Simulation summary

| Crystal | Space group | Case | lab value | Method | Remark | Result |
|---|---|---|---|---|---|---|
| bare (110) face of tungsten | - | reaction [C4H7O]* + Ru(EtCp)2 → EtCp* + [C4H7O]Ru(EtCp)* (Ru(EtCp)2 = bis(ethylcyclopentadienyl)ruthenium) at a full inhibitor layer of butanal (bound by butanal → C4H7O* + ½ H2; 4.0 per nm²), 1.48 nm² supercell, gas pressure 10 Pa | - | transition-state theory on r2SCAN+rVV10 | not checked against measurements; from a constrained structure, not a true saddle; the final products' energy is unknown; with estimated vibrations | log10 of the net rate per site in s⁻¹ at 150 °C, ignoring competing reactions -57.6; log10 of the net rate per site in s⁻¹ at 250 °C, ignoring competing reactions -46.9; log10 of the net rate per site in s⁻¹ at 350 °C, ignoring competing reactions -39.7 |
| Cu(111) surface carrying 18.2 adsorbed fluorine atoms per nm², with no termination before adsorption | - | reaction 1/2 F2(g) → F(surface), 0.66 nm² supercell | - | rev-vdW-DF2//r2SCAN+rVV10 | r2SCAN+rVV10 missed its lab check; a rebuilt layer, which a real surface needn't reach | ΔEr averaged over coverage from 0 to this value -2.52 eV; mean differential reaction energy over the coverage step from 13.7 per nm² to this coverage -2.28 eV |
| acac ligand loss from adsorbed Ir(acac)(CO) to give Ir(CO)* and acac* on Ir(111) | - | acac: acetylacetonate | - | RPBE//rev-vdW-DF2 | the saddle has no imaginary mode on a rigid slab | activation barrier relative to the adsorbed reactant 1.25 eV |
| zinc blende Al0.67Sc0.33N with In on 12.5% of the cation sites | - | stress-free, one quasi-random Al26Sc16In6N48 cell | - | HSE06 on r2SCAN+rVV10 geometries | this method missed its lab check | calculated VBM–CBM gap (counting any defect levels) 3.93 eV |
| gas-phase reaction Cr(CO)5(SMe2) → Cr(CO)4(SMe2) + CO | - | - | - | CCSD(T)//PBE0-D3(BJ) | the program warned about an electronic state | bond strength as the dissociation enthalpy at T = 298 K 154.7 kJ/mol |
| gaseous CF4 | - | name: carbon tetrafluoride | - | CCSD(T)//ωB97X-D3(BJ) | not checked against measurements | adiabatic IP (cation fragments into a weakly bound complex) 14.43 eV |
| diamond cubic elemental silicon | - | Os at an interstitial site, energetically preferred configuration in each charge state | Si (Fd-3m): defect level below the conduction band = 0.22 eV (for Os, acceptor, probably interstitial) | r2SCAN | one charge would lose its carrier to a band | (-/0) thermodynamic transition level above the valence band edge 0.81 eV; ∂(ε(0/-1) − E_VBM)/∂P -16 meV/GPa; d[EC − ε(0/-1)]/dP -1 meV/GPa |
| scandium trialuminide | Pm-3m, #221 | random substitution of scandium by aluminum, 5.8 defects per 100 lattice sites, i.e. 23% of the Sc sublattice, static lattice, directionally averaged | - | PBEsol + Kubo-Greenwood | not checked against measurements | residual (zero-temperature) resistivity 44.2 μΩ-cm; ratio of residual resistivity ρ0 to defect content 7.7 μΩ cm per % of sites |
| F-terminated amorphous Al2O3 (7.2 F nm⁻²) | - | Si atom (bonded to 3 H and N) of intact adsorbed SiH3(NiPr2), 0.90 nm⁻² coverage | - | r2SCAN ΔSCF on r2SCAN+rVV10 geometries | its lab check passed, but had no case like this; one small patch, and a learned potential made the glass; the surface is metastable, as it has a lower form; a bond of the surface opens | Si 2p3/2 core-level binding energy (CLBE, from the surface's pre-adsorption vacuum level, aligned to one measured peak) 107.79 eV |
| the reactant complex of the gas-phase protolysis TaF5 + CH3OH → Ta(CH3O)F4 + HF | - | singlet | - | ωB97X-D3(BJ) | - | entropy relative to the separated reactants at 298 K and 1 bar -146.0 J/(mol K); Hirshfeld fragment charge (first reactant) -0.28 e |
| adsorbate-free Ru (0001) facet | - | F atom (bonded to C, and to Ru of the surface) of intact adsorbed CF2, 0.99 nm⁻² coverage | - | r2SCAN on r2SCAN+rVV10 geometries | - | Bader charge on F in the ground state -0.65 e; atoms-in-molecules (AIM) charge on F with the core vacancy present and its charge counted -0.01 e; increase in the adsorbate's Bader electron population with the core hole (an overestimate of the charge transfer) 0.64 |
| O vacancy with extra NH, near the a-Al2O3/a-InGaZn4O7 interface | - | a-Al2O3 side of interface 1, d = 0.2 Å | - | HSE06 | one site in one model; one charge is only metastable; the passivant doesn't stay bonded at the defect; this method missed its lab check | thermodynamic transition level ε(0/-1) relative to the valence band maximum of amorphous InGaZn4O7 5.44 eV; thermodynamic transition level ε(0/-2) relative to the valence band maximum of amorphous InGaZn4O7 3.76 eV |
| gas-phase reaction Al(CH3CH(CH3)O)(CH3)2 + cyclo[OSiH2OSiH2OSiH2OSiH2] → Al(OSiH2OSiH2OSiH2OSiH2CH3)(CH3CH(CH3)O)(CH3) | - | second reactant: a molecular model of a siloxane ring of four Si; surface modeled: silica | - | ωB97X-D3(BJ) | the new group bends back onto the metal, which a surface may not allow | reaction entropy ΔSr (298 K, 1 bar) -228.0 J/(mol K); ZPE correction to ΔH_rxn 11.2 kJ/mol |
| m-HfO2 (-111) slab in vacuum (P21/c, 6 cation layers) | - | bare, doped with 1 Al for Hf and 1 F for O per 44 Å² cell, dopants in the middle layers | - | r2SCAN+rVV10 | not checked against measurements | solution energy (taking up corundum and HF and giving off monoclinic HfO2 and H2O) 0.491 eV per Al; absolute change in vacuum-level offset upon doping 0.07 eV |
| SiI2 adsorbed on Si-terminated hexagonal MoSi2(10-11) | - | - | - | optB88-vdW//rev-vdW-DF2 | the same calculation in rev-vdW-DF2 missed its lab check on binding energies; the surface itself rearranges | harmonic free energy of adsorption at 10 Pa and 200 °C -1.27 eV; harmonic free energy of adsorption at 10 Pa and 300 °C -0.99 eV; harmonic free energy of adsorption at 10 Pa and 400 °C -0.72 eV |
| wurtzite BeO | P63mc | N migration by the vacancy mechanism, path: the lowest for long-range travel within one plane, on O's site, paired with a vacancy of O, charge +1 | - | r2SCAN | a rival form or path lies close; not checked against measurements | diffusion barrier at -1.5% volume change under isotropic (hydrostatic) strain 2.584 eV; diffusion barrier at +1.5% volume change under isotropic (hydrostatic) strain 2.531 eV; Em at -2% biaxial (001) in-plane strain 2.520 eV; Em at +2% biaxial (001) in-plane strain 2.595 eV; minimum hopping barrier among orientations at ε = -1% under uniaxial stress σ ∥ [100] 2.466 eV; minimum hopping barrier among orientations at ε = +1% under uniaxial stress σ ∥ [100] 2.524 eV |
| oxidative reaction of CH3C(O)OOH with the Si–H bond of SiH2(SiH3)–H (a molecular model of silicon) in aqueous medium | - | 3 additional explicit water molecules, 1 M etchant, single-step oxidation, alternative to the lowest pathway found | - | ωB97M-V/SMD//B3LYP-D4 | this method missed its lab check; probably too high, as this functional overestimates saddles with a long O-O bond | ΔG‡ at 25 °C (maximum rise in G from the reactants or any prior minimum) 151.6 kJ/mol |
| MoCl5 adsorbed on O-precovered Mo(110) with 6.2 O atoms per nm² | - | supercell area of 1.12 nm² | - | rev-vdW-DF2 | the layer rearranges into a higher form than its reference, and a lower one may exist; it may split as it lands | shortest bond from adsorbate Mo to surface Mo 2.73 Å; shortest Cl–Mo bond length between adsorbate and surface 2.44 Å; longest Mo-Cl bond length in the adsorbate 2.56 Å |
| tausonite (strontium titanium trioxide) | - | Hf at the Ti position, chemical potentials referenced to the elemental phases | - | r2SCAN with HSE06 band edges | not checked against measurements | formation energy ΔEf with the Fermi level at the center of the bandgap -0.62 eV; most stable charge state with the Fermi level at midgap 0.00 e |
| one Re atom on a suspended graphene membrane with two adjacent carbon atoms missing | - | - | - | rev-vdW-DF2 on r2SCAN+rVV10 geometries | the same calculation in r2SCAN+rVV10 missed its lab check | energy at the most stable site relative to an adatom on the pristine sheet -7.97 eV; energy change from an adatom on the pristine sheet to the transition state for crossing the sheet -6.34 eV |
| amorphous In-Ga-Zn oxide (In:Ga:Zn = 1:1:4) | - | O atom (bonded to 1 In and 3 Zn at 1.95 to 2.09 Å), defect-free, quenched sample 3 | - | r2SCAN with semicore states | such values missed their lab check; a learned potential made the glass | ¹⁷O quadrupole coupling C_Q (eQV_zz/h) 4.35 MHz |
| 2-atom Rh cluster on bare C54-TiSi2(001) | - | energetically lowest form found, including reactive binding to the surface | - | r2SCAN+rVV10 | this method missed its lab check; it reacts with the surface, and a lower structure may well be missing; the thin slab distorts; the surface is metastable, as it has a lower form | energy per atom relative to the bulk metal -0.60 eV; average binding energy per atom of the supported cluster, free-atom reference (positive = bound) 6.39 eV |
| the aqueous cleavage of the Si-O bond of Si(OH)3-OSiH3 (a cluster model of SiO2) by HF | - | 4 further explicit waters, etchant at 1 mol/L, associative path | - | ωB97M-V/C-PCM//B3LYP-D4 | this method missed its lab check; in ωB97M-V/SMD it lies below a neighboring minimum, so is no barrier from that side | ΔG(separated reactants → TS2) at 25 °C (H transfer) 44.4 kJ/mol; ΔG(separated reactants → Si-O cleavage TS3) at 25 °C 40.2 kJ/mol |
| zinc-blende boron monoarsenide | - | Zr at the B position | - | DD-RSH-CAM | this method missed its lab check on levels | FWHM at room temperature of the luminescence from hole capture by a centre of charge 0 0.27 eV |
| B2H6 on the Ge(100)-(2×1):Cl surface, one Cl on every dimer atom | - | adsorbed without dissociation, 0.78/nm² | - | r2SCAN+rVV10 | - | shortest nonbonded B···Cl distance between adsorbate B and surface Cl 3.38 Å; maximum change in B–H bond length upon adsorption 0.002 Å |
| initially bare α-quartz SiO2(0001), closed by siloxane bridges, after adsorbing 3.5 HF per nm² | - | 1.44 nm² cell | - | r2SCAN+rVV10 | a rebuilt layer, which a real surface needn't reach; from a provisional projection | avg. ICOHP (Si–O back bonds, intact), before modification, surface Si binding 1 added F -9.16 eV; mean ICOHP per intact Si–O back bond in the modified surface, surface Si carrying 1 added F -9.26 eV |
| bare (010) surface of α-MoO3 | - | ligand transfer O* + BBr3 → O-BBr2* + Br*, which hands Br to a top Mo atom (originally bonded to 6 O), 1.29 nm² supercell | - | r2SCAN+rVV10 | not checked against measurements; its electronic state is in doubt; the slab may be too thin | initial-state adsorption energy E_ads (negative values indicate binding) -0.38 eV |
| gas-phase dissociative electron attachment e⁻ + HfPhCl3 → HfCl3 + Ph⁻ | - | - | - | B2GP-PLYP-D3(BJ)//ωB97X-D3(BJ) | not checked against measurements | thermodynamic threshold (T = 0 K) 2.93 eV |
| the gas-phase ion-pair formation e⁻ + c-C5HF7 → C5HF6⁺ (SMILES F[C]1C(F)=CC(F)(F)C1(F)F) + F⁻ + e⁻ | - | parent molecule: 1,3,3,4,4,5,5-heptafluorocyclopentene | - | ωB97M-V//ωB97X-D3(BJ) | not checked against measurements | thermodynamic threshold (T = 0 K) 10.00 eV |
| aluminium nitride | P63mc, #186 | ordered alloy with carbon at a site fraction x = 1/8 on the nitrogen sublattice, wurtzite structure, neutral Al8N7C cell of symmetry Cm, in shear on (10-10) along [-12-10], other stresses relaxed | - | RPBE | not checked against measurements; the magnetic moment jumps along the path; the cell distorts with no load, and only one orientation of that was followed; earlier instabilities weren't tested | ideal shear strength τ_max (first peak of true stress vs. strain) 14.9 GPa; γ_eng at τ_peak 22.8 %; ideal shear strength change (τ_alloy − τ_host)/τ_host -17.1 % |
| gas-phase ion-pair formation e⁻ + BCl2(acac) → BCl2⁺ + acac⁻ + e⁻ | - | acac: acetylacetonato | - | PBE0-D3(BJ)//ωB97X-D3(BJ) | not checked against measurements | thermodynamic threshold (T = 0 K) 10.40 eV |
| K–Cd pair (neutral atoms, isolated) | - | lowest state found, φ defined by V(r) = (Z_1Z_2e²/4πε_0r)φ(r) | - | scalar-relativistic r2SCAN | not checked against measurements | Coulomb screening factor for atoms 2 Å apart 0.000709; Coulomb screening factor for atoms 2.2 Å apart 0.000457; Coulomb screening factor for atoms 2.4 Å apart 0.000290; Coulomb screening factor for atoms 2.6 Å apart 0.000169; Coulomb screening factor for atoms 2.8 Å apart 8.58e-05; Coulomb screening factor for atoms 3 Å apart 3.06e-05 |